Computed values

cubic BN, Be-for-B substitution, charge -1, atom: B with 4 N at 1.52 to 1.58 Å, 2.5 Å from the defect by HSE06 ΔSCF on r2SCAN geometries (remark: such values missed their lab check, which had only other elements) => B 1s binding energy shift with respect to the pristine bulk -0.78 eV